Calculated properties

At the PBE level, a free-standing 2D crystal of TiSnSSe₃ (uniaxial strain of +2% parallel to the shortest primitive vector, no Poisson relaxation) shows a WF of 5.74 eV.

According to LDA, a free-standing 2D crystal of HfSeTe has a WF of 5.04 eV.

At the RPBE level, a sheet of NbMoTe4 shows a WF of 4.92 eV.

At the PBE level, a free-standing 2D crystal of NbWSe₄ shows a WF of 5.32 eV.